{"formula": "Cr3C", "sg": "Pnma", "xc": "PET-OMat-S (machine-learned potential)", "volume per atom [Å3/atom]": 9.7}